First-principles data

gaseous MnO3Cl, name: chlorotrioxomanganese | ωB97M-V without VV10//ωB97X-D3(BJ) | μ 0.07 D
gaseous MoHBr5 | PBE0-D3(BJ) | electric dipole moment 0.87 D | energy of the highest-lying occupied molecular orbital -7.51 eV | theoretical H-L gap 2.50 eV | zero-point vibrational energy 31.1 kJ/mol | S°_298 462 J/(mol K) | strongest infrared absorption peak, harmonic wavenumber 590 1/cm
gaseous IrH(SiH3)Cl3 | ωB97X-D3(BJ) (remark: a ground state's spin is unsure; a species has a lower, rearranged form) | dipole moment μ 2.30 D
gaseous iPr-amd, name: the neutral radical of the N,N'-diisopropylacetamidinato ligand | ωB97M-V without VV10//ωB97X-D3(BJ) | μ 1.79 D
gaseous SeCl(NHMe), name: chloro(methylamido)selenium | ωB97M-V without VV10//ωB97X-D3(BJ) | μ 2.33 D
gaseous Hf(NH2)Cl3 | ωB97X-D3(BJ) | dipole moment μ 2.76 D
gaseous WH3Cp | ωB97X-D3(BJ) (remark: a ground state's spin is unsure) | dipole moment μ 4.06 D
isolated neutral I–Au atom pair, positive sign corresponds to δ+ on Au, lowest electronic state obtained | scalar-relativistic r2SCAN | electric dipole moment at an internuclear distance of 0.4 Å -3.47 D | electric dipole moment at an internuclear distance of 0.45 Å -4.13 D | electric dipole moment at an internuclear distance of 0.5 Å -1.11 D | electric dipole moment at an internuclear distance of 0.6 Å -2.43 D | electric dipole moment at an internuclear distance of 0.7 Å -1.94 D | electric dipole moment at an internuclear distance of 0.8 Å -0.87 D
gaseous TaCl3(OiPr)2 | PBE0-D3(BJ) | electric dipole moment 4.41 D | energy of the highest-lying occupied molecular orbital -8.28 eV | theoretical H-L gap 5.88 eV | zero-point vibrational energy 526.4 kJ/mol | S°_298 581 J/(mol K) | strongest infrared absorption peak, harmonic wavenumber 1038 1/cm
gaseous WH(O)F3 | ωB97X-D3(BJ) | dipole moment μ 0.60 D
gaseous HNsBu2, name: di-sec-butylamine | ωB97M-V without VV10//ωB97X-D3(BJ) | μ 1.03 D | mean static electronic polarisability 16.5 Å3
gaseous WF5(OH) | PBE0-D3(BJ) | electric dipole moment 3.15 D | energy of the highest-lying occupied molecular orbital -11.39 eV | theoretical H-L gap 7.47 eV | zero-point vibrational energy 65.9 kJ/mol | S°_298 391 J/(mol K) | strongest infrared absorption peak, harmonic wavenumber 700 1/cm
gaseous W(NH2NH)F5 | ωB97X-D3(BJ) | dipole moment μ 6.74 D
gaseous Zn(NH2NH)(CH3) | ωB97X-D3(BJ) | dipole moment μ 1.34 D
isolated neutral La–Ta atom pair, positive sign corresponds to δ+ on Ta, lowest electronic state obtained | scalar-relativistic r2SCAN | electric dipole moment at an internuclear distance of 0.9 Å -6.14 D | electric dipole moment at an internuclear distance of 1 Å -5.15 D | electric dipole moment at an internuclear distance of 1.1 Å -3.81 D | electric dipole moment at an internuclear distance of 1.2 Å -1.86 D | electric dipole moment at an internuclear distance of 1.3 Å -1.41 D | electric dipole moment at an internuclear distance of 1.4 Å -1.60 D
an isolated pair of neutral Mg and Al atoms, lowest electronic state found, positive if the Al end is positive | scalar-relativistic r2SCAN | electric dipole moment at an internuclear distance of 1.4 Å -1.00 D | electric dipole moment at an internuclear distance of 1.5 Å -1.14 D | electric dipole moment at an internuclear distance of 1.6 Å -1.30 D | electric dipole moment at an internuclear distance of 1.8 Å -1.63 D | electric dipole moment at an internuclear distance of 2 Å -1.93 D | electric dipole moment at an internuclear distance of 2.2 Å -1.28 D